When LaMgInBi3 in P21/m is calculated with r²SCAN+rVV10, the shear modulus is 18.0 GPa, the Young's modulus is 46.8 GPa, the Poisson ratio is 0.30, the density is 8.08 g/cm³, the hydrostatic bulk modulus is 36.7 GPa and the universal anisotropy index is 0.60.